First-principles data

| formula | space group | system | theory | electronic DOS in a window of about ±0.4 eV centered on the Fermi energy [states/eV per atom] |
|---|---|---|---|---|
| hexagonal Ta2HfAlC2 | P-6m2 | silicon-for-aluminum substitution (SiAl) (next to 6 Al and 6 Ta), sublattice concentration 1/6 | DFT-PBE | 0.367 |